1. a-InGaZnO4 obtained at a quenching rate of 270 K ps⁻¹, O atom (bonded to 1 In and 2 Ga; 3.10 Å from the defect) at an O vacancy (charge 0; the missing O was bonded to 3 In and 1 Ga; nearest metals In at 1.5 Å, In at 2.1 Å, In at 2.4 Å, Ga at 2.8 Å and In at 3.7 Å): DFT-r2SCAN (remark: not checked against measurements; a learned potential made the glass; with the core hole its sign may differ) initial-state ΔBE(O 1s) vs. the O mean in the defect-free film 0.26 eV, O 1s BE shift (initial state only, same atom, defective minus pristine) -0.01 eV